{"formula": "V3B2", "sg": "P4/mbm", "xc": "HISS", "electronic DOS in a window of about ±0.4 eV centered on the Fermi energy [states/eV per atom]": 0.226}